## BaCd$_{3}$O$_{4}$ (barium cadmium oxide) in Pm$\bar{3}$m, No. 221
DFT (PBEsol) results
remark: doubtful: it includes the strain energy of another functional's geometry
BaO–CdO mixing energy (Fm$\bar{3}$m endmembers as reference): 191.6 meV atom⁻¹